Compound; System; Theory; Remark; Ir-C bond length in the transition state (breaking bond) [angstrom]; Q_ads^TS (Bader, net) [e]; ZPVE correction to the forward barrier height [eV]
reaction Ir(EtCp)(CO)2* → Ir(EtCp)(CO)* + CO* on Ir(111) precovered with 7.4 O per nm²; 1.61 nm² cell; rev-vdW-DF2; the saddle has no imaginary mode on a rigid slab; 3.18; 0.10; 0.00